Computed values

Ag5In3 (#164), Pt_Ag (site 2 of 3), 1 out of 20 by PET-OMat-S (machine-learned potential) → ΔE_sub 0.1 eV
Hf2Ta3C5 (#71) by PET-MAD-S 1.6 (machine-learned potential) → E_f -0.9 eV per atom
ordered PtGe0.5Si0.5 (#11) by WC → DOS near E_F (about ±0.4 eV) 0.282 states/eV per atom
indium monotelluride (InTe) (#187) by PBE+D3(BJ) (remark: doubtful: the gap is so narrow that the bands may be inverted) → m_h* (harmonic average over directions) 0.076 m_e; vs lab value: InTe (tetragonal, I4/mcm): hole mass 0.26 m_e
BN (P-6m2), sheet, 1 layer by rVV10 → electron affinity 1.3 eV; vs lab value: BN (cubic, F-43m): electron affinity -0.3 eV
ordered Li2Se0.5S0.5 (#123) by WC → V/N 17 A^3/atom
BeZn2S3 (11-20) surface (#156), 5.5-Å-thick slab by HSE06@PBE → computed E_g 3.6 eV
SnPtSSe3 (#156), N_S, 1 out of 4 by rSCAN → DOS near E_F (about ±0.4 eV) 0.158 states/eV per atom
t-zirconia by SevenNet-l3i5 (machine-learned potential) → E_f -3.3 eV per atom; vs lab value: ZrO2 (phase not stated): formation enthalpy -1090 kJ/mol (298 K)
ordered Sn0.5Ge0.5O2 (010) surface (#65), 6.6-Å-thick slab by RPBE → ionization potential 7.5 eV
Sc3InO6 (#7) by PBEsol (remark: doubtful: it includes the strain energy of another functional's geometry) → E_f -3.1 eV per atom
KYF4 (R-3m), (11-20) surface, 4.0 Å film by HSE06@PBE → computed E_g^dir 8.614 eV